First-principles data

With r2SCAN-D4//ωB97X-D3(BJ), we obtain for the gas-phase dissociative electron attachment e⁻ + CF3CH2 → CH2=CF2 + F⁻ (parent molecule: 2,2,2-trifluoroethyl radical) (remark: not checked against measurements) a thermodynamic threshold energy at 0 K of -0.43 eV.
With PBE0-D3(BJ)//ωB97X-D3(BJ), we obtain for the gas-phase dissociative ionization e⁻ + Zr(CH2SiMe3)Cl3 → Zr(CH2SiMe3)Cl2⁺ (rearranged) + Cl + 2 e⁻ (remark: not checked against measurements) a thermodynamic threshold energy at 0 K of 10.95 eV.
Calculations on the gas-phase dissociative ionization e⁻ + MoPhCl5 → MoPhCl4⁺ (rearranged) + Cl + 2 e⁻ with ωB97M-V//ωB97X-D3(BJ) (remark: not checked against measurements) yield a thermodynamic threshold energy at 0 K of 8.52 eV.
Calculations on the gas-phase dissociative electron attachment e⁻ + TaO(OMe)3 → TaO(OMe)2 + OCH3⁻ with ωB97M-V//ωB97X-D3(BJ) (remark: not checked against measurements) yield a thermodynamic threshold energy at 0 K of 3.46 eV.
With CCSD(T)//ωB97X-D3(BJ), we obtain for gas-phase Cl⁺ formation via e⁻ + RuCl → Ru + Cl⁺ + 2e⁻ (remark: not checked against measurements; includes a large, rough spin-orbit shift; an atom's spin-orbit lowering may be too small) a thermodynamic threshold energy at 0 K of 16.54 eV.
With CCSD(T)//ωB97X-D3(BJ), we obtain for the gas-phase dissociative ionization e⁻ + AlH2(NMe2) → AlH2⁺ + NMe2 + 2 e⁻ (remark: not checked against measurements) a thermodynamic threshold energy at 0 K of 11.23 eV.
With B2GP-PLYP-D3(BJ)//ωB97X-D3(BJ), we obtain for the gas-phase DEA reaction GeF<sub>2</sub>Br + e⁻ → GeFBr + F⁻ (remark: not checked against measurements) a thermodynamic threshold energy at 0 K of -0.24 eV.
With B2GP-PLYP-D3(BJ)//ωB97X-D3(BJ), we obtain for the gas-phase dissociative ionization e⁻ + SiMe3F → SiMe2F + CH3⁺ + 2 e⁻ (remark: not checked against measurements) a thermodynamic threshold energy at 0 K of 13.73 eV.
Calculations on the gas-phase ion-pair formation e⁻ + Zr(NMe2)(OH)2 → Zr(OH)2⁺ + NMe2⁻ + e⁻ with CCSD(T)//ωB97X-D3(BJ) (remark: not checked against measurements) yield a thermodynamic threshold energy at 0 K of 9.81 eV.
Calculations on the gas-phase dissociative ionization e⁻ + IrOCl → IrCl + O⁺ + 2 e⁻ with CCSD(T)//ωB97X-D3(BJ) (remark: not checked against measurements; some of this molecule's thresholds have a large triples correction; spin-contaminated) yield a thermodynamic threshold energy at 0 K of 19.00 eV.
With ωB97M-V//ωB97X-D3(BJ), we obtain for the gas-phase dissociative ionization e⁻ + Y(tBu)Cl2 → YCl2⁺ + tBu + 2 e⁻ (remark: not checked against measurements) a thermodynamic threshold energy at 0 K of 9.11 eV.
With ωB97M-V//ωB97X-D3(BJ), we obtain for the gas-phase dissociative ionization e⁻ + AsH2I → AsH2⁺ + I + 2 e⁻ (remark: not checked against measurements) a thermodynamic threshold energy at 0 K of 11.26 eV.
With ωB97M-V//ωB97X-D3(BJ), we obtain for the gas-phase dissociative electron attachment e⁻ + SiMe(NC4H8) → SiMe⁻ + NC4H8 (ligand: pyrrolidino) (remark: not checked against measurements) a thermodynamic threshold energy at 0 K of 3.32 eV.
Calculations on the gas-phase DEA reaction CHClBr + e⁻ → CHCl + Br⁻ with CCSD(T)//ωB97X-D3(BJ) (remark: not checked against measurements; a ground state's spin is unsure; spin-contaminated) yield a thermodynamic threshold energy at 0 K of -0.35 eV.
With ωB97M-V//ωB97X-D3(BJ), we obtain for the gas-phase reaction e + SnCl<sub>2</sub>(OH) → OH⁺ + SnCl<sub>2</sub> + 2e (remark: not checked against measurements) a thermodynamic threshold energy at 0 K of 14.81 eV.
Calculations on the gas-phase dissociative electron attachment e⁻ + Sb(vinyl)Cl2 → Sb(vinyl)Cl⁻ + Cl with CCSD(T)//ωB97X-D3(BJ) (remark: not checked against measurements) yield a thermodynamic threshold energy at 0 K of 1.71 eV.
With r2SCAN-D4//ωB97X-D3(BJ), we obtain for the RhO + F⁺ + 2e⁻ channel in the electron ionization of gas-phase RhOF (remark: not checked against measurements) a thermodynamic threshold energy at 0 K of 21.68 eV.
With B2GP-PLYP-D3(BJ)//ωB97X-D3(BJ), we obtain for the gas-phase dissociative ionization e⁻ + Rh(EtCp)(CO) → Rh(EtCp) + CO⁺ + 2 e⁻ (remark: not checked against measurements; a ground state's spin is unsure) a thermodynamic threshold energy at 0 K of 16.45 eV.
Calculations on the gas-phase dissociative ionization e⁻ + B(vinyl)Cl2 → B(vinyl)Cl⁺ + Cl + 2 e⁻ with B2GP-PLYP-D3(BJ)//ωB97X-D3(BJ) (remark: not checked against measurements) yield a thermodynamic threshold energy at 0 K of 11.76 eV.
Calculations on the gas-phase dissociative ionization e⁻ + Mo(EtCp)H2 → MoH2⁺ (rearranged) + EtCp + 2 e⁻ with r2SCAN-D4//ωB97X-D3(BJ) (remark: not checked against measurements) yield a thermodynamic threshold energy at 0 K of 10.53 eV.
Calculations on electron-impact ion-pair formation from gas-phase WF<sub>2</sub>Cl<sub>2</sub> giving WFCl<sub>2</sub>⁺ and F⁻ with r2SCAN-D4//ωB97X-D3(BJ) (remark: not checked against measurements; a ground state's spin is unsure) yield a thermodynamic threshold energy at 0 K of 10.00 eV.
Calculations on electron-impact ion-pair formation from gas-phase OsOF<sub>3</sub> giving OsOF<sub>2</sub>⁺ and F⁻ with B2GP-PLYP-D3(BJ)//ωB97X-D3(BJ) (remark: not checked against measurements) yield a thermodynamic threshold energy at 0 K of 10.06 eV.
With CCSD(T)//ωB97X-D3(BJ), we obtain for the gas-phase dissociative electron attachment e⁻ + MgH(OEt) → Mg(OEt)⁻ + H (remark: not checked against measurements) a thermodynamic threshold energy at 0 K of 1.73 eV.
Calculations on the gas-phase ion-pair formation e⁻ + iPr-amd → (CH3)2CHNC(CH3)NC(CH3)2⁺ + H⁻ + e⁻ (parent molecule: the neutral radical of the N,N'-diisopropylacetamidinato ligand) with ωB97M-V//ωB97X-D3(BJ) (remark: not checked against measurements) yield a thermodynamic threshold energy at 0 K of 8.40 eV.